First-principles data

Compound, Space group, System, Theory, Remark, Result
YGa3O6, R3, -, DFT-r2SCAN, doubtful: it includes the strain energy of another functional's geometry, "E_mix (ref. Y2O3 and Ga2O3, both R-3c) 46.80 meV/atom"
BiSb2ScTe6, Cm, "2D sheet, 1 layer", rVV10, -, cleavage energy 0.41 J/m²